DFT results

Calculations on GaMgSn (space group P-1, No. 2) with r2SCAN yield a calculated band-gap energy of 0.00 eV.

Calculations on FeRh2Se4 (space group Cm) with HSE06 yield a calculated band-gap energy of 0.31 eV.